Computed values

Within CCSD(T)//PBE0-D3(BJ), the gas-phase reaction HfCl3(OtBu) → HfCl2(OtBu) + Cl (remark: not checked against measurements) is found to have a reaction enthalpy for bond cleavage at 298 K of 510.1 kJ/mol.

Within harmonic transition-state theory on RPBE//rev-vdW-DF2, the surface reaction CH<sub>2</sub>NH<sub>2</sub>_ads → CH<sub>2</sub>_ads + NH<sub>2</sub>_ads at the Ni/Si-terminated (111) surface of NiSi is found to have a log10 of the forward rate coefficient in s⁻¹ at 200 °C of 2.5, a log10 of the forward rate coefficient in s⁻¹ at 300 °C of 4.4, a log10 of the forward rate coefficient in s⁻¹ at 400 °C of 5.8 and a log10 of the site-normalized backward rate constant in s⁻¹ at unit coverages, 300 °C of -3.7.

HF on the fully Si–Cl terminated Si(111) surface (coverage 0.87 per nm², intact) was studied in RPBE-D3//r2SCAN+rVV10 (remark: not checked against measurements), where its adsorption energy (negative if bound) equals -0.14 eV.

Within r2SCAN+rVV10, the reaction P-O + HF → P-F + H-O of one molecule with one P-O bond in PSG with a 1:8 P:Si atomic ratio (modeled as Si<sub>32</sub>P<sub>4</sub>O<sub>74</sub>) (at one 1.59 Å bond picked for a low product, with the attacked P bonded to 4 O, and the leaving O to 2 P at an angle of 132° to the bond) (remark: the glass is a bond-switching model; other bonds change too; the highest of 2 saddles; the H passes by way of another atom; rough, as the saddle's unstable mode wasn't resolved; a higher saddle may lie on the way) is found to have a change in zero-point energy from the isolated gas molecule and empty glass to the transition state of 0.09 eV.

A C atom (bonded to 3 H and N; one of 2 alike) of intact adsorbed HNMe2 on bare Ru(0001) (coverage 0.99 per nm²) was studied in r2SCAN+rVV10, where its shortest C-H bond distance equals 1.09 Å, its longest C–H bond length equals 1.10 Å, its bonded C–N distance equals 1.47 Å and its vertical distance above the highest heavy atom of the adsorbate-free surface equals 2.9 Å.

Interstitial Au in bixbyite In2O3 [Ia-3] was studied in DD-RSH-CAM (remark: a lower state may be missing; a further charge may be stable; this method missed its lab check), where its q<sub>min</sub> (lowest stable charge state) equals 0.00 e.

the gas-phase dissociative ionization e⁻ + Ga(NEt2) → Ga⁺ + NEt2 + 2 e⁻ was studied in ωB97M-V//ωB97X-D3(BJ) (remark: not checked against measurements), where its 0 K thermochemical threshold energy equals 8.95 eV.

Within ωB97M-V/SMD//B3LYP-D4 with no outer waters, [Hf(C<sub>2</sub>O<sub>4</sub>)(OH)<sub>3</sub>(H<sub>2</sub>O)]- (solvent: water) (distorted octahedral, singlet, ligand bound by 2 carboxyl O; ligand, in any protonation state: oxalate) is found to have a Wiberg bond order, Hf–carboxyl O (minimum) of 0.42, a highest Hf–O(carboxyl) Wiberg bond order of 0.43, a smallest WBI between Hf and coordinated OH⁻ of 0.82, a largest Wiberg index between hafnium and any coordinated OH⁻ of 0.84 and a Hf–O(water) Wiberg bond order of 0.28.

Within harmonic transition-state theory on r2SCAN+rVV10//rev-vdW-DF2, the reaction CH3CH(CH3)NCH(O)CHNCH(CH3)CH3* → iPr-dad* + O* on Ni(111) (iPr-dad: 1,4-diisopropyl-1,4-diazabutadiene) (remark: the same calculation in rev-vdW-DF2 missed its lab check on barriers; its magnetic state may differ from rev-vdW-DF2's) is found to have a log10 of the forward rate coefficient in s⁻¹ at 200 °C of 8.9, a log10 of the forward rate coefficient in s⁻¹ at 300 °C of 9.7, a log10 of the forward rate coefficient in s⁻¹ at 400 °C of 10.2 and a log10 of the site-normalized backward rate constant in s⁻¹ at unit coverages, 300 °C of 0.6.

Within HSE06-D3(BJ)//r2SCAN+rVV10, the reaction O-H* + Hf(NEtMe)4 → O-Hf(NEtMe)3* + HNEtMe (first ligand exchange) on amorphous SiO2 with 4.1 OH per nm² (1.45 nm² cell) (remark: r2SCAN+rVV10 missed its lab check on barriers; a barrierless path may exist; a lower path may exist; one patch of a glass that a learned potential made) is found to have an E<sub>a</sub> (relative to the adsorbed state) of 0.15 eV, a transition-state energy relative to the separated reactants of -1.33 eV, a reverse barrier from the adsorbed products of 1.07 eV and an energetic span of the reaction path, desorption included (largest rise from any state to a later one) of 0.21 eV.

Within transition-state theory on r2SCAN+rVV10, a single Mo atom adsorbed on a pseudomorphic Zn bilayer on Cu(111) (remark: not checked against measurements; the adatom is metastable, as it's lower once it enters or rearranges the surface; functionals disagree on its spin; the added element's arrangement is assumed) is found to have a jump rate per path along the easiest diffusion direction at 25 °C of 4.5e+11 s⁻¹.

Within TASK on r2SCAN geometries, ZnO (P63mc) with Al on 6.25% of the Zn sites (2.6×10²¹ cm⁻³) (periodic array of neutral dopants, at the undoped r2SCAN lattice, no spin-orbit coupling) (remark: not checked against measurements) is found to have a ΔE<sub>VBM</sub> (doped minus undoped, host cores aligned) of -0.034 eV, a valence-band-edge spectral weight after doping of 75 %, an atom-projected weight of Al at the valence band edge E<sub>V</sub> of 0.0 %, a dopant-induced CB edge shift (host-core reference) of -0.185 eV, an unfolded spectral weight of the conduction band minimum of 99 % and an Al character of the CBM of 2.1 %.

Within r2SCAN+rVV10//rev-vdW-DF2, H abstraction from adsorbed SiH<sub>3</sub>OC(CH<sub>3</sub>)(CHC(CH<sub>3</sub>)(O)), giving SiH<sub>2</sub>OC(CH<sub>3</sub>)(CHC(CH<sub>3</sub>)(O))* + H*, on Co(0001) (remark: not checked against measurements; a lower, chelated state may have been missed) is found to have a reaction energy for separately adsorbed reactants and products of -2.37 eV.

decomposition of adsorbed CH<sub>2</sub>CCHCH to adsorbed C<sub>2</sub>H<sub>2</sub> and adsorbed CH<sub>2</sub>C on the Ir(111) surface was studied in harmonic transition-state theory on optB88-vdW//rev-vdW-DF2 (remark: the same calculation in rev-vdW-DF2 missed its lab check on barriers), where its log10 of the forward rate coefficient in s⁻¹ at 200 °C equals 2.6, its log10 of the forward rate coefficient in s⁻¹ at 300 °C equals 4.5, its log10 of the forward rate coefficient in s⁻¹ at 400 °C equals 5.8 and its log10 of the site-normalized backward rate constant in s⁻¹ at unit coverages, 300 °C equals 1.8.

Within DD-PBE0 on HSE06 geometries, a substitutional gallium impurity at the tin site (GaSn) in rutile SnO<sub>2</sub> (charge +1, spin 1, about C2v symmetry, nucleus: Sn with 6 O at 2.01 to 2.19 Å, 2.19 Å from the atom with the most spin, mean of 2 alike) (remark: the isotropic part lacks core polarization) is found to have a ¹¹⁹Sn isotropic hyperfine parameter of 57.5 MHz and an anisotropic ¹¹⁹Sn hyperfine coupling constant b (A∥ = a + 2b) of 2.41 MHz.

the reaction of TiF<sub>4</sub> with Si<sub>2</sub>H<sub>6</sub> to form Ti(SiH<sub>3</sub>)F<sub>3</sub> and SiH<sub>3</sub>F in the gas phase was studied in ωB97M-V//ωB97X-D3(BJ) (remark: not checked against measurements), where its enthalpic barrier at 298 K from infinitely separated reactants along the singlet reaction path equals 153.4 kJ/mol.

Within hybrid DFT (HSE06), a +2 charged peroxide defect (self-trapped holes) in amorphous indium gallium zinc oxide (In:Ga:Zn = 3:1:2) (on atoms within a few Å of an O site at the top of the valence band, originally bonded to Ga at 1.86 Å, Zn at 1.98 Å, Zn at 2.16 Å, In at 2.21 Å, Fermi level at the conduction band minimum, against the perfect film) (remark: a learned potential made the glass; not checked against measurements, and a related check on crystals missed; one site in one model) is found to have a formation energy in charge state +2 of 2.46 eV.

Within r2SCAN molecular dynamics, one impact of a neutral 25 eV He atom on pristine W(100) (incident along the normal, on a line that passes 0.42 Å from W at the top and 1.76 Å from W 1.5 Å below the top, slab at 0 K, depths below the host's highest atom, negative above it) (remark: one trajectory, not a mean) is found to have a projectile depth position (t = 0.4 fs) of -3.47 Å, a projectile depth position (t = 2.2 fs) of -2.82 Å, a projectile depth position (t = 4.1 fs) of -2.17 Å, a projectile depth position (t = 6 fs) of -1.52 Å, a projectile depth position (t = 8.5 fs) of -0.88 Å and a projectile depth position (t = 11 fs) of -1.12 Å.

CCHCHCCHCHCH<sub>2</sub>CO on the (211) surface of rhodium was studied in RPBE//rev-vdW-DF2 (remark: the same calculation in rev-vdW-DF2 missed its lab check), where its energy of formation from CH<sub>4</sub>(g), H<sub>2</sub>O(g) and H<sub>2</sub>(g) equals 10.57 eV.

Fe migration by the interstitial mechanism in monoclinic HfO2 [P21/c] (path: the lowest for long-range travel, charge +3) was studied in DFT (PBEsol) (remark: a change of spin could lower the barrier; a rival form or path lies close; the supercell may bias an open shell's anisotropy; not checked against measurements), where its rate of change of the diffusion barrier with equibiaxial tensile strain in the (001) plane equals 13 meV/% and its dE_m/dε (uniaxial stress ∥ [100], tensile ε > 0) equals 30 meV/%.

Within harmonic transition-state theory on r2SCAN+rVV10//rev-vdW-DF2, N<sub>2</sub>H<sub>4</sub>* → 2 NH<sub>2</sub>* on Cp-precovered Mo(110) (1.7 Cp/nm²) (1.75 nm² cell) (remark: the same calculation in rev-vdW-DF2 missed its lab check on clean surfaces' barriers; any barrier to entering the layer is left out) is found to have a log10 of the unblocked reaction probability per gas-surface encounter at 300 °C (no blocking by the layer) of 0.0.

Within rev-vdW-DF2, the surface reaction SiBr<sub>3</sub>I(a) → SiBr<sub>2</sub>I(a) + Br(a) on the Si termination of hexagonal MoSi<sub>2</sub>(10-11) (remark: this method missed its lab check; the surface itself rearranges) is found to have a forward barrier E<sub>a</sub>,fwd, referenced to the adsorbed reactant of 0.48 eV and a TS energy vs. gas-phase reactant of -0.13 eV.

Within B2GP-PLYP-D3(BJ)//ωB97X-D3(BJ), the gas-phase ion-pair formation e⁻ + SiMe(OMe)2 → SiMe(OMe)⁺ + OCH3⁻ + e⁻ (remark: not checked against measurements) is found to have a 0 K thermochemical threshold energy of 9.67 eV.

Within B3LYP-D4/C-PCM, the fourth transition state in the aqueous cleavage of the Si-N bond of Si(NH2)3-NHSi(OH)3 (a cluster model of silicon nitride) by HF with H3O⁺ (3 further explicit waters, etchant at 1 mol/L, its parts already together, associative path; at this point: H transfer) is found to have a r(Si–N_leaving) of 1.770 Å and a magnitude of the imaginary vibrational frequency of 552 1/cm.

Within HSE06 on r2SCAN geometries, an O atom (bonded to 1 Ga and 3 Zn; 2.91 Å from the defect) at an O vacancy holding one H (charge -1; as H on metal; the missing O was bonded to 4 Zn; nearest metals Zn at 1.7 Å, Zn at 2.1 Å, Zn at 2.2 Å, Zn at 2.7 Å and Ga at 3.1 Å) in amorphous Ga-Zn-O with Ga:Zn = 1:5 (remark: such values missed their lab check; a learned potential made the glass; it may ionize in a larger cell; metals trap two of the electrons, and in HSE06 such forms are almost never as stable as charge +1) is found to have a C_Q (e²qQ/h) of ¹⁷O of 2.68 MHz.

single Ti atom on free-standing monolayer 1H-MoSe<sub>2</sub> with one Se of the top layer substituted by O (at the transition state for passing through) was studied in r2SCAN+rVV10, where its z (mid-plane of the sheet = 0) equals -0.77 Å, its q<sub>Bader</sub>(Ti) equals 1.41 e, its μ_Ti (Hirshfeld) equals 0.00 Bohr magnetons, its total spin moment of the cell equals 0 Bohr magnetons, its shortest Ti-Se distance equals 2.31 Å and its shortest Ti-Mo distance equals 2.47 Å.

An In atom (bonded to 5 O; 3.29 Å from the defect) at an O vacancy (charge +2; the missing O was bonded to 1 In, 1 Ga and 1 Zn; nearest metals In at 2.2 Å, Zn at 2.7 Å, Ga at 2.8 Å, Zn at 3.0 Å and Zn at 3.2 Å) in amorphous InGaZnO4 of low density (5.24 g/cm³) was studied in LAK on r2SCAN geometries (remark: such values missed their lab check, which had only other elements; a learned potential made the glass), where its ¹¹⁵In quadrupolar coupling constant C_Q equals -186 MHz.

Within optB88-vdW//rev-vdW-DF2, the reaction Ta(CH3)3Cl2(g) + 5 SiH2I2(g) → TaSi2(s) + 5/2 SiI4(g) + 1/2 SiCl2(g) + 3 H2(g) + 3 CH4(g) + HCl(g) (remark: this method missed its lab check, putting depositions too far uphill) is found to have an electronic energy change of the reaction, ΔE of -2.13 eV, a reaction Gibbs energy at 200 °C with all gaseous species at partial pressures of 1 bar of -3.59 eV, a reaction Gibbs energy at 300 °C with all gaseous species at partial pressures of 1 bar of -3.91 eV and a reaction Gibbs energy at 400 °C with all gaseous species at partial pressures of 1 bar of -4.23 eV.

V_O near the a-HfO<sub>2</sub>/a-InGaZn<sub>4</sub>O<sub>7</sub> interface (1.8 Å into the amorphous HfO2 from interface 1, at a site bonded to 3 Hf, Fermi level at the VBM of amorphous InGaZn4O7, against O2 molecules) was studied in HISS (remark: one site in one model; the defect moves or rebonds away from this site; a lower structure may be missing; not checked against measurements), where its defect formation energy in charge state +2 equals -3.88 eV.

Within binary-encounter-Bethe (BEB) theory on Hartree-Fock orbitals with an ωB97M-V threshold, gaseous Nb(NH2)5 (name: pentaamidoniobium) (remark: not checked against measurements; Hartree-Fock's electronic state may differ from DFT's) is found to have a 70 eV total electron ionisation (EI) cross-section of 17.7 Å², a 100 eV total electron ionisation (EI) cross-section of 17.5 Å², a 200 eV total electron ionisation (EI) cross-section of 14.1 Å², a 500 eV total electron ionisation (EI) cross-section of 8.41 Å² and a 1000 eV total electron ionisation (EI) cross-section of 5.13 Å².

the aqueous cleavage of the Si-As bond of Si(OH)3-AsH2 (a cluster model of arsenic-doped silicon) by HF (3 further explicit waters, etchant at 1 mol/L, an alternative to the lowest path found, associative path) was studied in LC-ωPBE-D3(BJ)/SMD//B3LYP-D4 (remark: this method missed its lab check), where its ΔG‡(25 °C, largest rise from reactants or any earlier minimum) equals 59.8 kJ/mol.

Gd/Ta co-substituted Pca2₁ ZrO<sub>2</sub> (Gd on 6.25% of cation sites, Ta on 6.25% of cation sites) (stress-free, one quasi-random Zr28Gd2Ta2O64 cell, uniform polarization reversal with the polar and spacer layers swapping roles) was studied in HSE06 on r2SCAN+rVV10 geometries (remark: 4f levels left out), where its theoretical E<sub>gap</sub> (at the transition state) equals 5.43 eV.